Task: estimate the r2SCAN+rVV10 result for monoclinic RbAu2SbP2 (C2/c, monoclinic).
Answer: shear modulus 14.3 GPa and Young's modulus 38.3 GPa

Q: What does DFT-r2SCAN give for tetragonal Li2SrIr2O7 (I4/mmm, tetragonal) (remark: the magnetic order is undecided)?
A: The net moment is 0.33 μB/atom.

Q: What does DFT-PBEsol give for cubic Ba2PbSnO6 (Fm-3m, cubic)?
A: The net moment is 0.00 μB/atom.

Q: What does DFT-r2SCAN give for L12 DyAl3?
A: The bulk modulus is 85 GPa.

Task: estimate the an optimally tuned hybrid (PBE-based, with a spin-orbit correction) result for monoclinic Cs3(N3)Te (Cm, monoclinic).
Answer: calculated excess of the least direct gap over the band gap, by the optimally tuned hybrid 0.21 eV

Task: estimate the DFT-r2SCAN result for tetragonal KGdCu2F8 (I422, tetragonal).
Answer: net moment 0.00 μB/atom

Task: estimate the r2SCAN+rVV10 result for triclinic Re(PO4)F (P-1, triclinic).
Answer: largest atomic moment 1.43 μB, magnetisation 0.00 T and lead of parallel spins over the best other order -23 meV per magnetic atom

Q: What does r2SCAN+rVV10 give for CaMgBiI (P-3m1)?
A: The calculated band gap of a free layer is 1.74 eV.

Task: estimate the DFT-r2SCAN result for α-MoCl3.
Answer: density 3.37 g/cm³, energy above competing phases -79 meV/atom and cohesive energy 3.59 eV/atom
In experiments on MoCl3 (C2/m), the density is 3.74 g/cm³ (α).

Task: estimate the r2SCAN+rVV10 result for CsMgFeS3 (C2/m).
Answer: volume 27.1 Å³/atom

Q: What does DFT-PBE give for hexagonal Ta2NiAl3 (P63/mmc, hexagonal)?
A: The volume is 14.8 Å³/atom.

Q: What does r2SCAN+rVV10 give for Cs2LiP (P63/mmc)?
A: The calculated band gap is 0.62 eV.

Q: What does DFT-r2SCAN give for orthorhombic Zn2VN3 (Cmc21, orthorhombic)?
A: The energy of formation is -0.59 eV/atom.

Task: estimate the r2SCAN with spin-orbit coupling result for cubic MoSBr (F-43m, cubic).
Answer: band gap with spin-orbit coupling in r2SCAN 1.07 eV

Q: What does r2SCAN+rVV10 give for triclinic NbKrIBr4 (P-1, triclinic)?
A: The density is 4.34 g/cm³, the energy above competing phases is 12 meV/atom and the cohesive energy is 2.81 eV/atom.

Task: estimate the r2SCAN+rVV10 result for orthorhombic SnAs2S (Pmn21, orthorhombic).
Answer: energy of formation -0.23 eV/atom

Q: What does DFT-r2SCAN give for tetragonal PrFe3CoSi4 (I4/mmm, tetragonal)?
A: The energy of formation is -0.42 eV/atom.

Q: What does r2SCAN+U give for tetragonal KLaFeO4 (P4/nmm, tetragonal)?
A: The volume is 13.9 Å³/atom.

Q: What does DFT-r2SCAN give for MgAu2O4 (I41/amd)?
A: The net moment is 0.00 μB/atom.

Task: estimate the DFT-PBE result for CsTaTe3 (Pna21).
Answer: volume 38.1 Å³/atom

Task: estimate the r2SCAN+rVV10 result for rhombohedral AgCrS2 (R3m, rhombohedral).
Answer: net moment 0.00 μB/atom

Task: estimate the DFT-r2SCAN result for orthorhombic BaCeO3 (Pnma, orthorhombic).
Answer: shear modulus 51 GPa and Young's modulus 134 GPa

Task: estimate the DFT-r2SCAN result for GdPd6Bi (P4/mmm).
Answer: volume 17.3 Å³/atom

Task: estimate the DFT-HSE06 result for orthorhombic Ca2SiS4 (Pnma, orthorhombic).
Answer: energy of formation -1.69 eV/atom

Task: estimate the DFT-HSE06 result for double half-Heusler Ti2FeNiSb2 (I-42d, tetragonal).
Answer: calculated least direct gap 1.36 eV

Q: What does AFQMC on cohesion (with the RPA's size correction) give for tetragonal AgPN2 (I-42d, tetragonal)?
A: The cohesive energy by AFQMC is 4.17 eV per atom and the share of the cohesive energy that comes from correlation is 56 %.

Q: What does r2SCAN+U give for orthorhombic LiNiVO4 (Imma, orthorhombic)?
A: The net moment is 0.00 μB/atom.

Task: estimate the DFT-r2SCAN result for tetragonal Hf2Pd2AlBi (I-42d, tetragonal).
Answer: density 10.66 g/cm³, energy above competing phases 14 meV/atom and cohesive energy 5.09 eV/atom

Task: estimate the DFT-r2SCAN result for trigonal NaLi2AlH6 (P-3, trigonal).
Answer: energy of formation -0.31 eV/atom

Q: What does DD-RSH-CAM with spin-orbit coupling give for monoclinic Ga(SO4)F (Cm, monoclinic)?
A: The calculated band gap is 9.49 eV.

Task: estimate the r2SCAN+U result for RbVCl3 (Pm-3m).
Answer: energy of formation -1.88 eV/atom

Task: estimate the PBE0 result for alpha-eucryptite (LiAlSiO4).
Answer: calculated least direct gap 7.89 eV, density 2.66 g/cm³ and energy above competing phases -21 meV/atom
In experiments on LiAlSiO4 (eucryptite), the density is 2.67 g/cm³ (specific gravity).